Computed values

Sr2HfO4 (Pbam, No. 55), (001) biaxial strain, ε_∥ = +3%, ε_⊥ = 0
functional: r2SCAN+D3(BJ)-ATM
computed minimum direct band gap: 3.909 eV